Simulation summary

- HfTiV2C2N2 (P4/mmm, tetragonal), 1 + 1 superlattice: PET-OMat-S (machine-learned potential) V/N 10.2 Å^3/atom
- MnCrRhCo (P4/nmm, tetragonal), 1 + 1 superlattice: PET-OMat-S (machine-learned potential) V/N 12.9 Å^3/atom
- In2AlGaPAs3 (R3m, rhombohedral), 2 + 2 superlattice: GGA-PBE V/N 25.8 Å^3/atom
- Fe6NiPt (P4/mmm, tetragonal), 1 + 1 superlattice: EAM (force field) (remark: doubtful: it relaxed to a cell whose proportions differ from the given one's by over 8%) V/N 11.5 Å^3/atom
- Hg2Zn2Se2TeS (P3m1, trigonal), 2 + 2 superlattice: Stillinger-Weber (force field) V/N 25.8 Å^3/atom
- ordered Mg2Si0.5Ge0.5 (P4/mmm, tetragonal), 1 + 1 superlattice: GGA-PBE V/N 22.3 Å^3/atom
- Ag2Cu2NiPdSn2 (Pm, monoclinic), 3 + 3 superlattice: PET-OMat-S (machine-learned potential) V/N 16.1 Å^3/atom
- antiperovskite Cu3PdN: GGA-PBE V/N 11.8 Å^3/atom
- Pb3CdTe4 (C2/m): r²SCAN V/N 33.1 Å^3/atom
- ZrPdSi2 (Pmn2_1, orthorhombic): GGA-PBEsol V/N 15.4 Å^3/atom
- Mn6ZnHgCN (P4/mmm, tetragonal), 2 + 2 superlattice: MACE-MPA-0 (machine-learned potential) V/N 12.1 Å^3/atom
- CsSnClBr2 (Pmmm): GGA-PBEsol V/N 35.5 Å^3/atom
- Cu6GaSn (P-6m2, hexagonal), 1 + 1 superlattice: GGA-PBE V/N 13.8 Å^3/atom
- zinc-blende aluminum phosphide (F-43m, cubic): GGA-PBEsol V/N 20.5 Å^3/atom
- ordered In0.5Ga0.5As (P-4m2, tetragonal): MACE-MPA-0 (machine-learned potential) V/N 26.7 Å^3/atom
- CoPdNi (P3m1, trigonal): EAM (force field) V/N 12.6 Å^3/atom